## zinc-blende Si$_{0.5}$Ge$_{0.5}$, substitutional gold impurity at the silicon site, an ordered alloy, charge -1, atom: Ge with 3 Si at 2.35 to 2.42 Å and 1 Au at 2.46 Å, 2.5 Å from the defect
r2SCAN ΔSCF results
remark: such values missed their lab check; the ground state's spin is unsure; one k-point can split like atoms by about 0.3 eV
initial-state part of the Ge 2p shift (relative to the perfect crystal): -0.34 eV